Simulation summary

[HSE06 ΔSCF on r²SCAN+rVV10 geometries] SiO2(101) (α-cristobalite, single SiOH: 4.9 nm⁻²), surface O atom (bonded to Si, and to Ga of the adsorbate; 0.3 Å below the adsorbate-free surface's top heavy atom) beside the adsorbed product of the step O-GaEt2* + H2O → O-GaEt(OH)* + C2H6 (earlier: GaEt3 binds at O-H and loses Et as C2H6), coverage 0.61 per nm² (remark: its lab check passed, but had no case like this; the product may have lower forms): binding energy Eb of the oxygen 1s level with respect to the vacuum level of the surface without adsorbates (calibrated to one measured line) = 536.60 eV, O 1s relative binding energy (substrate line set to zero) = -1.36 eV